DFT results

According to HSE06 hybrid DFT, Al4FeMn (P4/mmm) has a formation energy of 0.05 eV per atom. At the DFT (PBEsol) level, ordered In0.25Al0.5Ga0.25P0.5Sb0.5 (P1) shows a formation energy of -0.24 eV per atom. According to r2SCAN meta-GGA, GeLiLuPd (F-43m) has a formation energy of -0.76 eV per atom. According to HSE06 hybrid DFT, Co4NNi4 (Pmm2) (2:2 superlattice) (remark: doubtful: it includes the strain energy of another functional's geometry) has a formation energy of 0.02 eV per atom. At the MS-PBEl level, AlGaVZn (Pmm2) (4:4 superlattice) (remark: doubtful: it includes the strain energy of another functional's geometry) shows a formation energy of -0.19 eV per atom. According to DFT (PBEsol), CaNRhSi (P4/nmm) has a formation energy of -1.13 eV per atom. At the DFT-LDA level, Mn3RhTi2Zr2 (P4mm) (2:2 superlattice) (remark: doubtful: it includes the strain energy of another functional's geometry) shows a formation energy of -0.11 eV per atom. At the SevenNet-l3i5 (machine-learned potential) level, CsAg2IBrCl (Pmmn) (2 + 2 superlattice) shows a formation energy of -0.92 eV per atom. According to DFT (PBEsol), CdMgNSc (P2/c) (2:2 superlattice) has a formation energy of -0.01 eV per atom. According to DFT (PBEsol), AlAuSn (P42/mmc) (1:1 superlattice) has a formation energy of -0.21 eV per atom. At the r2SCAN meta-GGA level, CuGaHf (P63/mmc) shows a formation energy of -0.42 eV per atom. According to DFT (PBEsol), ordered RuSi0.5Ge0.5 (R-3m) (2:2 superlattice) has a formation energy of -0.49 eV per atom. According to RPA@r2SCAN, Pd2B (I4/mcm) has a formation energy of -0.08 eV per atom. At the MACE-MPA-0 (machine-learned potential) level, Co2V2Se3S3 (Pm) (1 + 1 superlattice) shows a formation energy of -0.58 eV per atom. According to PET-OMat-S (machine-learned potential), CoGe2Pd (Pmc21) (1:1 superlattice) has a formation energy of -0.33 eV per atom. At the DFT (PBEsol) level, Co4MnSn2Ti (P4/mmm) (1:1 superlattice) shows a formation energy of -0.26 eV per atom.